| Formula | Method | Remark | Result |
|---|---|---|---|
| amorphous 69.9In2O3–23SnO2–7.1Ga2O3 (mol%) | r2SCAN+rVV10 | a learned potential made the glass | ⟨Z*⟩ of Ga 2.98 e; ⟨Z*⟩ of In 3.28 e; ⟨Z*⟩ of O -2.14 e; ⟨Z*⟩ of Sn 4.03 e |
| amorphous 93Ta2O5–7Lu2O3 (mol%) | r2SCAN+rVV10 | a learned potential made the glass | ⟨Z*⟩ of Lu 4.06 e; ⟨Z*⟩ of O -2.47 e; ⟨Z*⟩ of Ta 6.14 e |
| amorphous 52.7B2O3–32.1MgO–15.3SiO2 (mol%) | r2SCAN+rVV10 | a learned potential made the glass | ⟨Z*⟩ of B 2.20 e; ⟨Z*⟩ of Mg 2.04 e; ⟨Z*⟩ of O -1.57 e; ⟨Z*⟩ of Si 3.21 e |
| amorphous In90W10 oxide | r2SCAN+rVV10 | a learned potential made the glass | ⟨Z*⟩ of In 3.33 e; ⟨Z*⟩ of O -2.16 e; ⟨Z*⟩ of W 5.79 e |
| a-Si58N29C8H5 (2.353 g/cm3) | r2SCAN+rVV10 | a learned potential made the glass | ⟨Z*⟩ of C -2.67 e; ⟨Z*⟩ of H -0.56 e; ⟨Z*⟩ of N -2.99 e; ⟨Z*⟩ of Si 1.91 e |
| amorphous 60HfO2–23MgO–12TiO2–5SiO2 (mol%) | r2SCAN+rVV10 | a learned potential made the glass | ⟨Z*⟩ of Hf 4.95 e; ⟨Z*⟩ of Mg 2.20 e; ⟨Z*⟩ of O -2.36 e; ⟨Z*⟩ of Si 3.37 e; ⟨Z*⟩ of Ti 4.52 e |
| amorphous 46.8B2O3–38.7SiO2–14.5Y2O3 (mol%) | r2SCAN+rVV10 | a learned potential made the glass | ⟨Z*⟩ of B 2.27 e; ⟨Z*⟩ of O -1.71 e; ⟨Z*⟩ of Si 3.30 e; ⟨Z*⟩ of Y 3.65 e |
| amorphous Sn66Si20Mg14 oxide | r2SCAN+rVV10 | a learned potential made the glass | ⟨Z*⟩ of Mg 2.16 e; ⟨Z*⟩ of O -1.94 e; ⟨Z*⟩ of Si 3.37 e; ⟨Z*⟩ of Sn 3.98 e |